Simulation summary

Na6AsPS8 (Pm)
functional: DFT (PBEsol)
bulk modulus B<sub>0</sub>: 23 GPa

CuPdMgSi (F-43m)
functional: MACE-MPA-0 (machine-learned potential)
bulk modulus B<sub>0</sub>: 112 GPa